Within r2SCAN + T-matrix and Boltzmann transport, a substitutional Au impurity at the C site in beta-SiC (charge +3, no free-carrier scattering, 1e20 defects/cm³) (remark: this method missed its lab check on dopants that give free carriers) is found to have a mean rate of pure mass-difference scattering of phonons by defects at 2 THz of 4.8 ns⁻¹, a mean rate of pure mass-difference scattering of phonons by defects at 3 THz of 68 ns⁻¹, a mean rate of pure mass-difference scattering of phonons by defects at 4 THz of 880 ns⁻¹, a mean rate of pure mass-difference scattering of phonons by defects at 6 THz of 130 ns⁻¹, a mean rate of pure mass-difference scattering of phonons by defects at 8 THz of 65 ns⁻¹ and a mean rate of pure mass-difference scattering of phonons by defects at 12 THz of 79 ns⁻¹.

Within PBEsol (partly with r2SCAN force constants) + T-matrix and Boltzmann transport, a substitutional S impurity at the As site in c-BAs (charge +1, no free-carrier scattering, 1e20 defects/cm³) (remark: the same calculation in r2SCAN missed its lab check on dopants that give free carriers) is found to have a mean rate of pure mass-difference scattering of phonons by defects at 1.5 THz of 0.078 ns⁻¹, a mean rate of pure mass-difference scattering of phonons by defects at 2 THz of 0.25 ns⁻¹, a mean rate of pure mass-difference scattering of phonons by defects at 3 THz of 1.3 ns⁻¹, a mean rate of pure mass-difference scattering of phonons by defects at 4 THz of 5.7 ns⁻¹, a mean rate of pure mass-difference scattering of phonons by defects at 6 THz of 39 ns⁻¹ and a mean rate of pure mass-difference scattering of phonons by defects at 8 THz of 44 ns⁻¹.

Within HSE06 (partly with r2SCAN force constants) + T-matrix and Boltzmann transport, a substitutional C impurity at the Ga site in GaP (charge +1, no free-carrier scattering, 1e20 defects/cm³) (remark: the same calculation in r2SCAN missed its lab check on dopants that give free carriers) is found to have a mean rate of pure mass-difference scattering of phonons by defects at 0.5 THz of 0.0059 ns⁻¹, a mean rate of pure mass-difference scattering of phonons by defects at 1 THz of 0.097 ns⁻¹, a mean rate of pure mass-difference scattering of phonons by defects at 1.5 THz of 0.52 ns⁻¹, a mean rate of pure mass-difference scattering of phonons by defects at 2 THz of 1.8 ns⁻¹ and a mean rate of pure mass-difference scattering of phonons by defects at 3 THz of 14 ns⁻¹.

Within r2SCAN + T-matrix and Boltzmann transport, a substitutional In impurity at the Zn site in ZnO (charge +1, no free-carrier scattering, 1e20 defects/cm³) (remark: this method missed its lab check on dopants that give free carriers) is found to have a mean rate of pure mass-difference scattering of phonons by defects at 1.5 THz of 0.78 ns⁻¹, a mean rate of pure mass-difference scattering of phonons by defects at 2 THz of 4.0 ns⁻¹, a mean rate of pure mass-difference scattering of phonons by defects at 3 THz of 21 ns⁻¹ and a mean rate of pure mass-difference scattering of phonons by defects at 4 THz of 15 ns⁻¹.

Within PBEsol (partly with r2SCAN force constants) + T-matrix and Boltzmann transport, V on Ga's site in zinc-blende GaAs (F-43m) (neutral, 2 unpaired electrons, 1e20 defects/cm³) (remark: the same calculation in r2SCAN missed its lab check; leaves out scattering by the defect's spin or reorientation; from a small supercell, whose images affect the defect strongly) is found to have a mean rate of pure mass-difference scattering of phonons by defects at 0.5 THz of 0.00099 ns⁻¹, a mean rate of pure mass-difference scattering of phonons by defects at 1 THz of 0.020 ns⁻¹, a mean rate of pure mass-difference scattering of phonons by defects at 1.5 THz of 0.17 ns⁻¹, a mean rate of pure mass-difference scattering of phonons by defects at 2 THz of 1.3 ns⁻¹, a mean rate of pure mass-difference scattering of phonons by defects at 3 THz of 4.6 ns⁻¹ and a mean rate of pure mass-difference scattering of phonons by defects at 4 THz of 0.66 ns⁻¹.

Within PBEsol (partly with r2SCAN force constants) + T-matrix and Boltzmann transport, a substitutional B impurity at the Ga site in monoclinic Ga2O3 (tetrahedral Ga site, neutral, B relaxed off the site, 1e20 defects/cm³) (remark: the same calculation in r2SCAN missed its lab check; the longest shear waves are probably too slow) is found to have a mean rate of pure mass-difference scattering of phonons by defects at 1 THz of 0.061 ns⁻¹.

Within PBEsol (partly with r2SCAN force constants) + T-matrix and Boltzmann transport, a substitutional Na impurity at the Al site in alpha-Al2O3 (R-3c, #167) (charge -2, no free-carrier scattering, 1e20 defects/cm³) (remark: the same calculation in r2SCAN missed its lab check on dopants that give free carriers) is found to have a mean rate of pure mass-difference scattering of phonons by defects at 2 THz of 0.0018 ns⁻¹, a mean rate of pure mass-difference scattering of phonons by defects at 3 THz of 0.0095 ns⁻¹, a mean rate of pure mass-difference scattering of phonons by defects at 4 THz of 0.033 ns⁻¹, a mean rate of pure mass-difference scattering of phonons by defects at 6 THz of 0.26 ns⁻¹, a mean rate of pure mass-difference scattering of phonons by defects at 8 THz of 1.5 ns⁻¹ and a mean rate of pure mass-difference scattering of phonons by defects at 12 THz of 2.8 ns⁻¹.

Within HSE06 (partly with r2SCAN force constants) + T-matrix and Boltzmann transport, a substitutional In impurity at the Al site in cubic AlP (neutral, 1e20 defects/cm³) (remark: the same calculation in r2SCAN missed its lab check) is found to have a mean rate of pure mass-difference scattering of phonons by defects at 1 THz of 0.44 ns⁻¹, a mean rate of pure mass-difference scattering of phonons by defects at 1.5 THz of 3.4 ns⁻¹, a mean rate of pure mass-difference scattering of phonons by defects at 2 THz of 23 ns⁻¹, a mean rate of pure mass-difference scattering of phonons by defects at 3 THz of 210 ns⁻¹, a mean rate of pure mass-difference scattering of phonons by defects at 4 THz of 71 ns⁻¹ and a mean rate of pure mass-difference scattering of phonons by defects at 6 THz of 54 ns⁻¹.